DFT results

| Formula | Symmetry | System | Functional | Remark | Result |
|---|---|---|---|---|---|
| VNiCu | Imm2 | -3% uniaxial strain along [001] | LDA | doubtful: the k-mesh, or the interpolation on it, may be too coarse | N(E_F) 0.666 states/eV per atom |
| TiTaC2 | R-3m | - | PBE | - | N(E_F) 0.297 states/eV per atom; average v_F 7.340 10⁵ m/s |
| orthorhombic TiTa | Cmmm | -1.6% uniaxial strain along [100] | r²SCAN | - | N(E_F) 1.650 states/eV per atom; average v_F 3.726 10⁵ m/s; strain-induced change in total energy 1.114 meV atom⁻¹; axial stress under uniaxial loading (tensile positive) -1.250 GPa |
| rhombohedral SbBPAs | R3m | - | PBEsol | - | N(E_F) 0.195 states/eV per atom; average v_F 6.217 10⁵ m/s |
| monoclinic SnGe | C2/m | +2.25% biaxial strain in the (001) plane, other dimensions held | PBEsol | - | N(E_F) 0.524 states/eV per atom; strain-induced change in total energy 10.08 meV atom⁻¹; mean biaxial stress (tension positive) 2.989 GPa |
| monoclinic CuSbS2 | C2/m | - | PBE | - | N(E_F) 0.127 states/eV per atom |
| orthorhombic BaRbFe4As4 | Cmmm | no spin | r²SCAN | - | N(E_F) 0.827 states/eV per atom |
| hexagonal Gd2Au2GaBi | P-6m2 | - | r²SCAN | - | N(E_F) 0.485 states/eV per atom; spin polarization P close to the Fermi level 10.38 %; maximum site-projected spin moment 7.221 Bohr magnetons |
| C15 HfV2 | Fd-3m | - | revTPSS | - | N(E_F) 2.493 states/eV per atom |
| 1T-IrTe2 | - | - | rev-vdW-DF2 | - | N(E_F) 0.657 states/eV per atom; average v_F 5.247 10⁵ m/s |
| cubic AsCu3 | Pm-3m | - | LDA+SOC | doubtful | N(E_F) 0.276 states/eV per atom; average v_F 9.544 10⁵ m/s |
| Fe3Ir4In | Pmmm | - | PBEsol | - | N(E_F) 1.073 states/eV per atom; spin polarization P close to the Fermi level -50.71 %; maximum site-projected spin moment 3.065 Bohr magnetons |